DFT results

When LiAgGa2Te4 [I-4] is calculated with MACE-MPA-0 (machine-learned potential), the cell volume per atom is 31.2 Å^3/atom.